Calculated properties

[ωB97M-V//ωB97X-D3(BJ)] gaseous ReO2F, name: fluorodioxorhenium (remark: not checked against measurements): vertical ionization energy = 10.45 eV, adiabatic ionization energy = 10.29 eV, vertical electron affinity = 1.92 eV, adiabatic electron affinity = 2.25 eV
[r2SCAN-D4//ωB97X-D3(BJ)] gaseous PbS, name: lead monosulfide (remark: not checked against measurements): vertical ionization energy = 9.11 eV, adiabatic ionization energy = 8.79 eV, vertical electron affinity = 1.03 eV, adiabatic electron affinity = 1.18 eV, anion vertical detachment energy = 1.20 eV
[r2SCAN-D4//ωB97X-D3(BJ)] gaseous HfCl(NH2), name: amidochlorohafnium (remark: not checked against measurements; the spin-orbit correction may lower a closed shell slightly too much): vertical ionization energy = 7.24 eV, adiabatic ionization energy = 6.69 eV, vertical electron affinity = 0.64 eV, adiabatic electron affinity = 0.70 eV
[r2SCAN-D4//ωB97X-D3(BJ)] gaseous Hnacnac, name: N,N'-dimethyl-2,4-pentanediimine (enamine) (remark: this method's mean absolute error is over its lab check's limit): vertical ionization energy = 6.89 eV
[ωB97M-V//ωB97X-D3(BJ)] gaseous Hf(NEtMe)3, name: tris(ethylmethylamido)hafnium (remark: not checked against measurements): vertical ionization energy = 5.30 eV, adiabatic ionization energy (the cation is rearranged) = 4.81 eV
[PBE0-D3(BJ)//ωB97X-D3(BJ)] gaseous Nb(NH2)4, name: tetraamidoniobium (remark: not checked against measurements): vertical ionization energy = 6.30 eV, adiabatic ionization energy = 5.61 eV
[B2GP-PLYP-D3(BJ)//ωB97X-D3(BJ)] gaseous Sn(vinyl)2, name: divinyltin (remark: not checked against measurements): vertical ionization energy = 8.12 eV, adiabatic ionization energy = 7.73 eV, vertical electron affinity = 0.82 eV, adiabatic electron affinity = 0.97 eV, anion vertical detachment energy = 0.96 eV
[B2GP-PLYP-D3(BJ)//ωB97X-D3(BJ)] gaseous WCl5(SMe), name: pentachloro(methanethiolato)tungsten (remark: not checked against measurements): vertical ionization energy = 9.53 eV, adiabatic ionization energy (the cation is rearranged) = 8.92 eV, vertical electron affinity = 3.40 eV, adiabatic electron affinity = 3.72 eV, anion vertical detachment energy = 3.78 eV
[B2GP-PLYP-D3(BJ)//ωB97X-D3(BJ)] gaseous SnO(OH)2, name: dihydroxooxotin (remark: not checked against measurements): vertical ionization energy = 10.24 eV, adiabatic ionization energy = 9.80 eV, vertical electron affinity = 1.00 eV, adiabatic electron affinity = 1.97 eV, anion vertical detachment energy = 3.43 eV
[B2GP-PLYP-D3(BJ)//ωB97X-D3(BJ)] gaseous SiHMeCl, name: chlorohydrido(methyl)silicon (remark: not checked against measurements): vertical ionization energy = 8.27 eV, adiabatic ionization energy = 7.19 eV, vertical electron affinity = 0.78 eV, anion vertical detachment energy = 2.21 eV
[r2SCAN-D4//ωB97X-D3(BJ)] gaseous SiMe2(SiH3), name: dimethyl(silyl)silicon (remark: not checked against measurements): vertical ionization energy = 7.46 eV, adiabatic ionization energy = 6.64 eV, vertical electron affinity = 0.57 eV, adiabatic electron affinity = 1.20 eV, anion vertical detachment energy = 1.77 eV
[ωB97M-V//ωB97X-D3(BJ)] gaseous ZnEtBr, name: bromo(ethyl)zinc: vertical ionization energy = 9.99 eV
[r2SCAN-D4//ωB97X-D3(BJ)] gaseous SiF(NH3), name: amminefluorosilicon (remark: not checked against measurements): vertical ionization energy = 6.24 eV, adiabatic ionization energy = 6.13 eV, adiabatic electron affinity (the anion is in loosely held pieces) = 0.39 eV, anion vertical detachment energy (the anion is in loosely held pieces) = 1.37 eV
[PBE0-D3(BJ)//ωB97X-D3(BJ)] gaseous Mo(NtBu)F, name: (tert-butylimido)fluoromolybdenum (remark: not checked against measurements): vertical ionization energy = 7.85 eV, adiabatic ionization energy = 7.48 eV, vertical electron affinity = 0.80 eV, adiabatic electron affinity = 0.87 eV, anion vertical detachment energy = 0.88 eV
[B2GP-PLYP-D3(BJ)//ωB97X-D3(BJ)] gaseous PH2(OiPr), name: isopropoxyphosphine (remark: not checked against measurements): vertical ionization energy = 9.63 eV, adiabatic ionization energy = 8.46 eV
[PBE0-D3(BJ)//ωB97X-D3(BJ)] gaseous WF5(NEt2), name: (diethylamido)pentafluorotungsten (remark: not checked against measurements): vertical ionization energy = 9.79 eV, vertical electron affinity = 2.08 eV, adiabatic electron affinity = 2.44 eV, anion vertical detachment energy = 2.86 eV